Computed values

PBEsol run on zinc blende ZnSe [F-43m, no. 216] finished: average electron effective mass = 0.09 m_0; vs experiment: electron mass 0.14 m_e (298 K)
PBEsol run on SrCaMg4Sb4 [C2/m] (remark: doubtful) finished: average electron effective mass = 0.29 m_0